When V_O near the interface of orthorhombic Hf$_{0.5}$Zr$_{0.5}$O$_2$ with its (100) face on amorphous SiO$_2$ (d = 1.8 Å from interface 2 into the orthorhombic Hf$_{0.5}$Zr$_{0.5}$O$_2$ layer, nearest neighbours 1 Hf, 2 Zr) is calculated with TASK (remark: one site in one model; a metastable level in HSE06; the same calculation in HSE06 missed its lab check), the CTL (0/-1) relative to the o-Hf$_{0.5}$Zr$_{0.5}$O$_2$ VBM is 4.62 eV and the CTL (-1/-2) relative to the o-Hf$_{0.5}$Zr$_{0.5}$O$_2$ VBM is 4.41 eV.

We ran HISS on interstitial H near the interface of orthorhombic Hf0.5Zr0.5O2(100) on amorphous Al2O3 (2.5 Å into the amorphous Al2O3 from interface 2, bonded to 1 O at charge +1, bonded to 2 Al at charge -1) (remark: one site in one model; a metastable level in HSE06; the same calculation in HSE06 missed its lab check) and found that its CTL (0/-1) relative to the o-Hf$_{0.5}$Zr$_{0.5}$O$_2$ VBM is 2.40 eV.